| formula | symmetry | system | theory | vacuum work function [eV] |
|---|---|---|---|---|
| orthorhombic WCuAl4 (110) | Cmme | d_slab = 4.5 Å | r2SCAN+SOC | 4.4 |
| HfZrSe3Te | Pm | sheet, 2 layers | PBE | 4.9 |